Formula	System	Theory	Remark	Binding energy of H relative to interstitial H at 4.0 Å into the amorphous SiO2, positive for bound, EF at the a-Hf0.5Zr0.5O2 VBM [eV]
O vacancy with added H near the amorphous Hf0.5Zr0.5O2/amorphous SiO2 interface	d_int = 0.3 Å (in a-Hf0.5Zr0.5O2, from interface #1)	DFT-HSE06	one site in one model; a lower structure may be missing; the passivant doesn't stay bonded at the defect; includes a wider rearrangement of the stack; not checked against measurements	0.63